rhombohedral silver niobate (AgNbO3) in R3c | HSE | total magnetic moment per atom: 0.00 μB per atom
tetragonal CaLaAlO4 in I4mm | r²SCAN | total magnetic moment per atom: 0.00 μB per atom
L11 PtAg in R-3m | r²SCAN | calculated Eg: 0.00 eV
ZrAsTe in Immm | HSE | total magnetic moment per atom: 0.00 μB per atom
inverse Heusler Fe2CoSi in F-43m, (1 1 0) slab | r²SCAN (remark: on (110), nearest to Co and Fe) | final-state energy for NH3 dissociation onto adjacent sites (r2SCAN): -1.44 eV
Y2Si3O3N4 in P21 | HSE | calculated minimum direct band gap: 5.12 eV
zinc telluride (ZnTe) | the study of doping limits (r²SCAN+rVV10, against HSE06's band edges) | n-type doping limit below the CBM: 0.52 eV | p-type Fermi-level pinning energy above the valence-band maximum: -0.62 eV
trigonal Nb36N35S in P-3m1, spin-unpolarized | r²SCAN | volume per atom: 10.8 Å^3/atom
cubic LaGdAl4 in F-43m, (1 0 0) slab | r²SCAN | work function Φ: 3.18 eV
V15P64S in C2 | r²SCAN | largest site-resolved magnetic moment: 1.70 Bohr magnetons | magnetic polarization J: 0.03 T
MgMnO3 ilmenite | r²SCAN | mean specific surface energy of the Wulff polyhedron: 1.41 J/m^2 | area fraction of the dominant facet family in the Wulff shape: 45 % | equilibrium morphology flatness: 1.41 | crystal elongation from the Wulff construction: 1 | particle sphericity from the Wulff construction: 0.92 | formation energy E_f of 5 nm NPs: -2.344 eV atom⁻¹
tetragonal MgHgSn2As4 in I-4 | r²SCAN+rVV10 | ρ_calc: 5.71 g/cm3 | E_hull (compound itself excluded from the hull): 13 meV/atom | atomization energy per atom: 2.93 eV atom⁻¹
spinel Y2MgTe4, (3 1 1) slab | r²SCAN | surface formation energy: 0.53 J/m^2
θ-TaN in P-6m2, interstitial Be | r²SCAN | Be–host binding energy for a single guest atom: -3.47 eV | effective volume of one added beryllium atom: 6.1 Å^3 | difference in total cell magnetic moment (with minus without one interstitial Be atom): 0.00 Bohr magnetons
orthorhombic BiCd2O2(AsO4) in Cmc21 | G0W0 from r²SCAN (with r²SCAN's spin-orbit coupling added) | calculated Eg^dir (G0W0+SOC): 4.26 eV | calculated G0W0+SOC direct–fundamental gap difference: 0.05 eV
triclinic In9As8N in P1 | r²SCAN | E_f: -0.30 eV atom⁻¹
Ag23Cu(PO4)8 in I-4 | r²SCANh | total magnetic moment per atom: 0.00 μB per atom
monoclinic HgZn2Se3 in Cc | r²SCAN+rVV10 | rigidity modulus: 23 GPa | elastic modulus: 61 GPa
trigonal La3N2 in P-3m1 | r²SCAN+rVV10 | rigidity modulus: 18 GPa | elastic modulus: 48 GPa
trigonal Ti3MoIr2 in P-3m1, (01-11) slab | r²SCAN | work function Φ: 3.78 eV
hexagonal Ti3C2As in P63/mmc | r²SCAN | E_f: -1.01 eV atom⁻¹
orthorhombic ScTi2N3 in Immm, wavelength: 633, thickness: 10 | r²SCAN | difference in reflectivity between polarization directions at a wavelength of 633 nm: 10 points
monoclinic Ba5Nb2O9(O2) in C2/c | r²SCAN+rVV10 | volume per atom: 15.9 Å^3/atom
orthorhombic SrLaAuSi3 in Fmmm, neutral gold-site vacancy (VAu) | r²SCAN | change in net magnetic moment per vacancy: 0.00 Bohr magnetons